According to r2SCAN+rVV10, V2In in I4/mmm, #139 (+1.5% uniaxial strain along [001]) has a resistivity times mean free path, ρλ (along c) of 53.01 10⁻¹⁶ Ω m², an energy relative to the unstrained cell of 1.854 meV/atom and a uniaxial stress, positive in tension of 2.467 GPa.
At the PBEsol level, LaAu2Zn2B in P4/mmm, #123 (on the lattice of LaRh2Zn2B) shows a resistivity times mean free path, ρλ (along c) of 28.88 10⁻¹⁶ Ω m².
According to PBEsol, CdZn2Ga in P4/mmm, #123 (on the lattice of AuZn2Ga) has a resistivity times mean free path, ρλ (along c) of 16.46 10⁻¹⁶ Ω m².
At the PBEsol level, Ti4CN in I-4m2, #119 shows a resistivity times mean free path, ρλ (along c) of 14.67 10⁻¹⁶ Ω m².
According to PBEsol, Sr2Zn3Ge in R-3m, #166 has a resistivity times mean free path, ρλ (along c) of 9.408 10⁻¹⁶ Ω m².
At the PBEsol level, La3Al in I4/mmm, #139 shows a resistivity times mean free path, ρλ (along c) of 12.84 10⁻¹⁶ Ω m².
At the PBEsol level, BaPdP in P6_3/mmc, #194 (remark: doubtful) shows a resistivity times mean free path, ρλ (along c) of 72.40 10⁻¹⁶ Ω m².
At the PBEsol level, AgAuIn2 in P-3m1, #164 (on the lattice of PdAuIn2) (remark: doubtful) shows a resistivity times mean free path, ρλ (along c) of 9.612 10⁻¹⁶ Ω m².
At the PBEsol level, MoRu5 in P-62m shows a resistivity times mean free path, ρλ (along c) of 8.462 10⁻¹⁶ Ω m².
At the PBEsol level, Zn2SbTe in P-6m2, #187 shows a resistivity times mean free path, ρλ (along c) of 33.01 10⁻¹⁶ Ω m².
According to PBEsol, HfTaNb2C2 in P3m1, #156 has a resistivity times mean free path, ρλ (along c) of 16.26 10⁻¹⁶ Ω m².
At the r2SCAN level, LaZnSi in P4/nmm shows a resistivity times mean free path, ρλ (along c) of 32.08 10⁻¹⁶ Ω m².
According to r2SCAN, HfTaSi in P4/nmm has a resistivity times mean free path, ρλ (along c) of 29.16 10⁻¹⁶ Ω m².
At the r2SCAN level, ScTaAg in P4/nmm, #129 shows a resistivity times mean free path, ρλ (along c) of 21.20 10⁻¹⁶ Ω m².
According to PBEsol, GePdNi2Si2 in P4mm, #99 (on the lattice of PtPdNi2Si2) has a resistivity times mean free path, ρλ (along c) of 9.273 10⁻¹⁶ Ω m².
At the PBEsol level, BaRh2Ge2 in I4/mmm, #139 (on the lattice of BaAg2Ge2) shows a resistivity times mean free path, ρλ (along c) of 17.98 10⁻¹⁶ Ω m².
According to r2SCAN, MgMoAu2 in P4/mmm (on the lattice of MgMoIr2) has a resistivity times mean free path, ρλ (along c) of 25.69 10⁻¹⁶ Ω m².
At the r2SCAN level, V2Cu3Zn in P4/mmm, #123 shows a resistivity times mean free path, ρλ (along c) of 14.66 10⁻¹⁶ Ω m².
At the r2SCAN level, TiAu2Zn in P4/mmm shows a resistivity times mean free path, ρλ (along c) of 12.72 10⁻¹⁶ Ω m².
At the r2SCAN level, SrPtP in P6_3/mmc, #194 (remark: doubtful) shows a resistivity times mean free path, ρλ (along c) of 149.6 10⁻¹⁶ Ω m².
According to r2SCAN, Sn2CuIn in P4/mmm, #123 (on the lattice of Ag2CuIn) has a resistivity times mean free path, ρλ (along c) of 6.609 10⁻¹⁶ Ω m².
At the r2SCAN level, ZrNb2C2 in R-3m (on the lattice of TaNb2C2) shows a resistivity times mean free path, ρλ (along c) of 25.18 10⁻¹⁶ Ω m².
At the r2SCAN level, Y3Ru2In in P4/mmm shows a resistivity times mean free path, ρλ (along c) of 13.20 10⁻¹⁶ Ω m².
At the PBEsol level, LuNi2B2C in I4/mmm, #139 (+0.5% uniaxial strain along [001]) shows a resistivity times mean free path, ρλ (along c) of 9.620 10⁻¹⁶ Ω m², an energy relative to the unstrained cell of 0.201 meV/atom and a uniaxial stress, positive in tension of 1.295 GPa.
At the r2SCAN level, CaLu2Ru in P4/mmm, #123 shows a resistivity times mean free path, ρλ (along c) of 15.04 10⁻¹⁶ Ω m².
At the r2SCAN level, Zr3C2 in R-3m, #166 shows a resistivity times mean free path, ρλ (along c) of 35.28 10⁻¹⁶ Ω m².
According to r2SCAN, NbPtSi in P6_3mc, #186 (on the lattice of HfPtSi) has a resistivity times mean free path, ρλ (along c) of 10.36 10⁻¹⁶ Ω m².
At the PBEsol level, TaAl4 in I4/m, #87 shows a resistivity times mean free path, ρλ (along c) of 18.03 10⁻¹⁶ Ω m².
According to r2SCAN, IrCuPt4 in I422, #97 (on the lattice of IrCuAl4) has a resistivity times mean free path, ρλ (along c) of 7.758 10⁻¹⁶ Ω m².
According to PBEsol, SrLa in P4/nmm, #129 (on the lattice of CaLa) has a resistivity times mean free path, ρλ (along c) of 57.79 10⁻¹⁶ Ω m².
At the r2SCAN level, SrPt2Cu3 in P6/mmm, #191 shows a resistivity times mean free path, ρλ (along c) of 11.62 10⁻¹⁶ Ω m².
At the r2SCAN level, Hf2Zr3Ga in P4/mmm shows a resistivity times mean free path, ρλ (along c) of 18.01 10⁻¹⁶ Ω m².